Simulation summary

Q: What does r2SCAN+rVV10 give for tetragonal (P42/nmc) HfO$_{2}$:Mg with Mg at a cation-site fraction of 3.12% and compensating V_O at an O-site fraction of 1.56% (polar-phase (111) in-plane lattice, ε$_{∥}$ = +3%, this phase in its lowest-energy epitaxial orientation, single quasirandom Hf$_{31}$MgO$_{63}$ supercell) (remark: the tetragonal cell is distorted, and is tetragonal only on average)?
A: The ECN(Mg) is 4.9, the d$_{mean}$(Mg), bond length is 2.079 Å, the ECN(Hf) is 6.3, the d$_{mean}$(Hf), bond length is 2.121 Å, the ECN(O) is 3.2 and the d$_{mean}$(O), bond length is 2.122 Å.

Q: What does HSE06 give for the point defect $\mathrm{Zr_{Be}}$ in alpha-BeO?
A: The zero-phonon line energy E$_{ZPL}$ for capture of a hole by the defect with charge +1 is 5.00 eV, the lattice relaxation energy for hole capture by the +1 charge state is 1.14 eV, the average vibrational quantum for hole capture by a center of charge +1 is 103 meV, the lower bound on the Huang–Rhys factor S for hole capture in charge state +1 is 11.0, the classical energy barrier for hole capture by multiphonon emission at charge +1 is 3.26 eV and the PL peak position for radiative hole capture by the +1 charge state is 3.86 eV.

Q: What does r2SCAN+rVV10 give for a C atom (bonded to 3 H and O) of intact adsorbed MeOH on pristine tantalum (110) substrate (adsorbate coverage of 0.81 per nm²) (remark: at best metastable, as a reacted form is lower)?
A: The bond distance R(C–H) is 1.09 Å, the bond distance R(C–O) is 1.47 Å and the vertical distance above the highest heavy atom of the adsorbate-free surface is 3.2 Å.

Q: What does GGA-PBEsol give for pseudomorphic Mo on bare cubic TaN(100) (remark: the same calculation in r2SCAN+rVV10 missed its lab check on wetting; depends on the slab's thickness, as the crystal is unstable; includes a change of the substrate itself; a soft, vacancy-free slab, unlike the real crystal; the slab's layers can slide, which moves energies by 0.2 eV)?
A: The film growth energy per atom for monolayer 2, referenced to the relaxed bulk metal is -0.39 eV.